{"compound": "substitutional Pd at the Mo site 3.1 Å below the Si-terminated (112) surface of tetragonal MoSi₂", "method": "rev-vdW-DF2", "remark": "this method missed its lab check on pure metals", "substitution energy E_sub (Pd on the Mo site, elemental solid reference states) [eV]": 1.15, "segregation energy relative to the equivalent site 5.0 Å below the surface (negative if this site is favored) [eV]": -0.49}
{"compound": "amorphous In-Ga-Zn oxide (In:Ga:Zn = 1:3:6)", "system": "O atom (bonded to 1 In and 3 Zn; 2.82 Å from the defect) at interstitial H (charge -1; as a hydroxyl; nearest metals Zn at 2.4 Å, Zn at 2.4 Å, Zn at 2.6 Å, Ga at 2.7 Å and Ga at 2.8 Å)", "method": "HSE06 on r2SCAN geometries", "remark": "such values missed their lab check; a learned potential made the glass; metals trap two of the electrons, and in HSE06 such forms are almost never as stable as charge +1; includes a lasting rearrangement of the glass", "¹⁷O QCC (C_Q) [MHz]": -3.71}
{"compound": "Ti₂AlN", "space_group": "P6₃/mmc", "system": "hydrogen diffusing interstitially, at the highest saddle for diffusion in three dimensions, H next to 1 N", "method": "r2SCAN meta-GGA", "lower vibrational energy ħω of H perpendicular to the migration path (host atoms fixed) [meV]": 247, "energy ħω of the higher of the two H modes transverse to the diffusion path (frozen lattice) [meV]": 308}
{"compound": "elementary step acacH* → acac* + H* on the (0001) surface of ruthenium", "system": "Hacac: acetylacetone (enol), acac: acetylacetonate", "method": "harmonic transition-state theory on optB88-vdW//rev-vdW-DF2", "remark": "the same calculation in rev-vdW-DF2 missed its lab check on barriers", "base-10 logarithm of the forward reaction rate constant in s⁻¹ at 200 °C": 7.7, "base-10 logarithm of the forward reaction rate constant in s⁻¹ at 300 °C": 8.7, "base-10 logarithm of the forward reaction rate constant in s⁻¹ at 400 °C": 9.4, "base-10 logarithm of the per-site reverse rate constant in s⁻¹ at 300 °C and unit coverages": 3.1, "log₁₀ of the surface reaction probability per collision from the gas phase at 300 °C": 0.0}
{"compound": "polar orthorhombic Hf₀.₅Zr₀.₅O₂ with Ce substituting for 3.12% of the cations", "system": "stress-free, one quasi-random Zr16Hf15CeO64 cell, single domain, axis 1 the long one and 3 along the polarization as counted from fluorite", "method": "r2SCAN+rVV10", "remark": "not checked against measurements", "elastic stiffness constant C44 [GPa]": 92, "elastic stiffness constant C55 [GPa]": 92, "elastic stiffness constant C66 [GPa]": 130}
{"compound": "low-density non-crystalline InGaZnO₄ (mass density 5.24 g/cm³)", "system": "O atom (neighbours Ga at 1.88 Å (which has 4 O), Zn at 1.98 Å (4 O), In at 2.24 Å (7 O); 2.75 Å from the defect) at an O vacancy (charge +1; the missing O was bonded to 1 In, 2 Ga and 1 Zn; nearest metals Ga at 1.8 Å, Ga at 1.9 Å, In at 2.7 Å, Zn at 2.9 Å and Zn at 3.7 Å)", "method": "LAK on r2SCAN geometries", "remark": "not checked against measurements; a learned potential made the glass; this form is never the stable one in HSE06", "¹⁷O isotropic hyperfine coupling constant [MHz]": -31.8, "principal ¹⁷O hyperfine coupling constant of smallest magnitude [MHz]": -19.8, "principal ¹⁷O hyperfine coupling constant of intermediate magnitude [MHz]": -20.1, "¹⁷O hyperfine principal value (largest in magnitude) [MHz]": -55.6}
{"compound": "Y/Nb co-doped tetragonal ZrO₂ (P42/nmc) with 12.5% Y and 12.5% Nb on the cation sites", "system": "stress-free, one quasi-random Zr24Y4Nb4O64 cell", "method": "r2SCAN meta-GGA", "remark": "the same calculation in r2SCAN+rVV10 missed its lab check", "energy difference from the polar Pca2_1 phase, E − E(Pca2_1) [meV per formula unit]": -21.1}
{"compound": "one N atom replacing one O atom in a-In₂O₃", "system": "at an O site originally bonded to In at 2.02 Å, In at 2.10 Å, In at 2.16 Å", "method": "r2SCAN meta-GGA", "remark": "a learned potential made the glass; not checked against measurements, and a related check on crystals missed; a single hole may be bound too weakly; one site in one model; in a larger cell the conduction band may take its electrons", "correlation energy U [eV]": 0.71}
{"compound": "dissociative ionization of gaseous Ru(NH₃) by electron impact yielding Ru⁺ + NH₃ + 2 e⁻", "method": "PBE0-D3(BJ)//ωB97X-D3(BJ)", "remark": "not checked against measurements; a ground state's spin is unsure; an atom's spin-orbit lowering may be too small", "Eth (thermochemical, 0 K) [eV]": 7.72}
{"compound": "RuAl(110) (clean surface)", "system": "surface Ru atom (bonded to 6 Al and 4 Ru, and to 3 C of the adsorbate; 0.2 Å above the adsorbate-free surface's top heavy atom) beside reacted MgCp2 (split into C5H5Mg (on Al and Ru) and C5H5 (on Ru)), coverage 1.00 per nm²", "method": "r2SCAN ΔSCF on r2SCAN+rVV10 geometries", "remark": "its lab check passed, but had no case like this; its calibration, in a metal, may not carry over; other products may be lower", "Fermi-referenced Ru 3d5/2 XPS binding energy calibrated to a single measured peak [eV]": 279.31}
{"compound": "Si2CN4", "space_group": "Aea2", "system": "H on N's site, on the 8b site with 1 C neighbours at a mean 1.21 Å", "method": "r2SCAN with HSE06 band edges", "remark": "a further charge may be stable; the carriers may be the host's own; a charge may not be stable", "lowest charge state that is stable [e]": -2}
{"compound": "dinickel silicide", "space_group": "Pnma", "system": "silicon vacancy", "method": "RPBE + dilute-defect thermodynamics", "remark": "not checked against measurements", "effective E_f of the defect in stoichiometric material at low T [eV]": 0.91}
{"compound": "bare W(110) surface", "system": "reaction C5HF6O2* + H2O → Hhfac + OH* at a full inhibitor layer of hexafluoroacetylacetone (enol) (bound by Hhfac → C5HO2F6* + ½ H2; 2.0 per nm²), 1.48 nm² cell", "method": "rev-vdW-DF2//r2SCAN+rVV10", "remark": "r2SCAN+rVV10 missed its lab check on layers' densities and losses", "activation barrier relative to the adsorbed state [eV]": 0.60, "ΔE‡ relative to the separated reactants [eV]": -0.40, "ΔEr for forming the adsorbed products from the non-interacting reactants [eV]": -0.55, "overall energy change of reaction from isolated reactants to isolated products [eV]": 2.57, "desorption energy of the gaseous by-product [eV]": 3.12}
{"compound": "cobalt (0001) surface with adsorbed PF₃", "system": "0.85 nm² cell", "method": "r2SCAN+rVV10//rev-vdW-DF2", "remark": "not checked against measurements", "average binding energy per adsorbate at 1.2 per nm², with negative meaning bound [eV]": -1.77, "average binding energy per adsorbate at 2.4 per nm², with negative meaning bound [eV]": -1.80, "average binding energy per adsorbate at 3.5 per nm², with negative meaning bound [eV]": -1.82, "average binding energy per adsorbate at 4.7 per nm², with negative meaning bound [eV]": -1.84}
{"compound": "SiH₃SiH₂ on Ir(111) with 13.6 preadsorbed F atoms per nm²", "system": "1.03 nm² cell", "method": "r2SCAN+rVV10//rev-vdW-DF2", "remark": "the same calculation in rev-vdW-DF2 missed its lab check on clean surfaces", "ΔE_form (ref. SiH₄(g) and H₂(g)) [eV]": -2.52}
{"compound": "the gas-phase reaction LaCp2Ph → LaCp2 + Ph", "method": "ωB97M(2)//PBE0-D3(BJ)", "remark": "not checked against measurements", "DH_298 (bond dissociation enthalpy) [kJ mol⁻¹]": 331.7}
{"compound": "diamond cubic elemental silicon", "system": "hydrogen–tin complex (Hᵢ–Sn_Si), net spin 0 μB at charge +1 and 1 μB at charge 0, in a metastable form at charge +1", "method": "r2SCAN meta-GGA", "remark": "one charge is never the lowest (negative U); one charge would lose its carrier to a band; such barriers missed their lab check, and real ones can be far lower", "classical hole capture barrier at charge 0 from the configuration coordinate diagram [eV]": 0.08, "Marcus barrier height for hole trapping at the defect with charge 0 [eV]": 0.08}
{"compound": "BCl₃ adsorbed on hydroxylated monoclinic HfO₂(001) with 7.6 × 10¹⁴ bridging OH per cm²", "system": "coverage 0.95 per nm², intact", "method": "r2SCAN+rVV10", "adsorbate charge state from Bader charge analysis (net charge, electron gain negative) [e]": 0.06, "ΔE_vac on adsorption [eV]": 0.66}
{"compound": "C dangling bond (three Si back bonds) near the interface of SiO₂ with the polar faces of 4H-SiC", "system": "0.8 Å into the 4H-SiC from interface 2, the C face, (000-1), of 4H-SiC against SiO2, total charge -1, reaction: C-H + H in a bond of the channel → bare C + H2", "method": "r2SCAN meta-GGA", "remark": "one path at one site in one model; the bonds that change differ from those named; an end point may not be fully relaxed; a higher saddle may be missing; more than one step, with one saddle converged; the path dips below its end; the same calculation in HSE06 missed its lab check", "barrier height for the reverse reaction [eV]": 2.87}
{"compound": "dissociation of adsorbed HCN into adsorbed CN and H on the Al/Rh-terminated RhAl(110) surface", "method": "r2SCAN+rVV10//rev-vdW-DF2", "remark": "the same calculation in rev-vdW-DF2 missed its lab check", "forward barrier Ea,fwd, referenced to the adsorbed reactant [eV]": 0.89, "TS energy vs. gas-phase reactant [eV]": -0.67}
{"compound": "aqueous conversion of [Ta(C5HF6O2)(OH)4] (distorted octahedral, singlet, ligand bound by 2 carbonyl O) to [Ta(C5HF6O2)(OH)4(H2O)] (octahedral, singlet, ligand bound by 1 carbonyl O)", "system": "balanced by liquid water; ligand, in any protonation state: hexafluoroacetylacetonate", "method": "PBE0-D3(BJ)/SMD//B3LYP-D4 with no outer waters", "remark": "not checked against measurements", "standard Gibbs energy difference (products − reactants) at 25 °C [kJ mol⁻¹]": 24.0}
{"compound": "Ta", "space_group": "Im-3m", "system": "Mn on Ta's site", "method": "r2SCAN meta-GGA", "remark": "the same calculation in PBEsol missed its lab check", "defect relaxation volume [Å^3]": -7.5, "dE_f/dε for biaxial strain in the (110) plane, tension positive [meV/%]": 90, "formation energy change per unit tensile strain under [100] uniaxial stress [meV/%]": 24}
{"compound": "single hafnium solute atom on a substitutional site 3.7 Å below the (110) surface of copper", "method": "rev-vdW-DF2", "remark": "this method missed its lab check on pure metals", "substitution energy E_sub (Hf on the Cu site, elemental solid reference states) [eV]": 0.30}
{"compound": "amorphous phase of In-Ga-Zn-O with 1:2:1 cation stoichiometry", "system": "O atom (bonded to 1 In, 1 Ga and 1 Zn; 3.73 Å from the defect) at interstitial H (charge +1; as a hydroxyl; nearest metals Ga at 2.4 Å, Ga at 2.4 Å, Zn at 2.4 Å, Ga at 2.7 Å and Zn at 2.8 Å)", "method": "r2SCAN meta-GGA", "remark": "not checked against measurements; a learned potential made the glass; without the cell's charged background, about 0.2 eV higher per unit of positive charge; with the core hole its sign may differ", "O 1s binding energy shift in the initial-state approximation, relative to the O mean in the pristine film [eV]": 0.07, "O 1s binding energy shift in the initial-state approximation, relative to the same atom without the defect [eV]": 0.04}
{"compound": "gaseous ZnCl2(NHMe2)", "system": "name: dichloro(dimethylamine)zinc", "method": "B2GP-PLYP-D3(BJ)//ωB97X-D3(BJ)", "remark": "not checked against measurements", "adiabatic ionization potential (cation consists of loosely bound fragments) [eV]": 8.91, "adiabatic EA [eV]": 0.38, "vertical detachment energy of the anion [eV]": 1.72}
{"compound": "gas-phase dissociative electron attachment e⁻ + AlMeBr2 → AlMeBr + Br⁻", "method": "PBE0-D3(BJ)//ωB97X-D3(BJ)", "remark": "not checked against measurements", "Eth (thermochemical, 0 K) [eV]": 1.01}
{"compound": "gas-phase reaction Se(SiMe3)2 + NH3 → Se(SiMe3)(NH2) + SiHMe3", "method": "ωB97M-V//PBE0-D3(BJ)", "remark": "not checked against measurements; a lower saddle may have been missed; the barrier from the reactants' complex may be much higher", "enthalpy of activation, ΔH‡, at T = 298 K for a single step, with separated reactants as the zero of enthalpy [kJ mol⁻¹]": 399.3, "Δ‡G (one step, 298 K, 1 bar, from separated reactants) [kJ mol⁻¹]": 436, "Δ‡G (one step, 500 K, 1 bar, from separated reactants) [kJ mol⁻¹]": 464, "Δ‡G (one step, 700 K, 1 bar, from separated reactants) [kJ mol⁻¹]": 492}
{"compound": "S substitutional at the Zr site of freestanding single-layer 1T-ZrS₂", "method": "HSE06 hybrid DFT", "remark": "the defect holds the carrier little better than the perfect sheet does; the carrier is lower when delocalised; one charge is never the lowest in HSE06 (negative U); such values missed their lab check", "(0/+1) level relative to the valence band maximum [eV]": -0.22, "(0/+1) level's depth below the conduction band minimum [eV]": 2.27, "defect level ε(+1/0) with respect to the vacuum level [eV]": -7.33}
{"compound": "the aqueous cleavage of the Ga-N bond of Ga(OH)2(H2O)-NH2 (a cluster model of GaN) by HBr", "system": "3 further explicit waters, etchant at 1 mol/L, its parts already together, a path on which the metal first binds the new group", "method": "PBE0-D3(BJ)/SMD//B3LYP-D4", "remark": "this method missed its lab check; the change with temperature is unreliable; the metal has fewer neighbors than in many solids, so may react far more easily than its film; the metal may hold too few waters; ωB97M-V's barriers on metals are below measured ones", "log₁₀(k_TST/s⁻¹) per bond (80 °C, [preassociated etchant] = 1 M)": 6.6}
{"compound": "elemental silver", "space_group": "Fm3̄m", "system": "intrinsic stacking fault (ISF) on (111), under 2% compressive biaxial strain in the plane", "method": "r2SCAN meta-GGA", "remark": "not checked against measurements", "fault energy per unit area [mJ/m²]": 14.3}
{"compound": "aqueous [Cu(NH3)5]²⁺", "system": "square pyramidal, doublet", "method": "ωB97M-V/SMD//B3LYP-D4 with no outer waters", "HOMO level [eV]": -9.702, "energy of the lowest unoccupied molecular orbital (which may be diffuse) [eV]": -0.147, "continuum solvation free energy ΔG_solv [kJ mol⁻¹]": -813.2, "dipole moment relative to the centre of mass [D]": 0.15}
{"compound": "an interstitial O2 molecule in amorphous In-Zn oxide (In:Zn = 1:2)", "system": "charge 0, as a triplet O2 molecule, with O bonded to no metal, and O bonded to Zn at 2.34 Å, Zn at 2.44 Å", "method": "r2SCAN meta-GGA", "remark": "a learned potential made the glass", "d(O–O) [angstrom]": 1.223, "highest harmonic vibrational frequency of the defect atoms (host fixed) [cm^-1]": 1438, "mean Bader charge on those oxygen atoms [e]": -0.12}